DFT results

Within DFT-r2SCAN, tetragonal Au1 In1 Rh2 (P4/mmm, #123) is found to have a density of states within about 0.4 eV of the Fermi level of 0.829 states/eV per atom.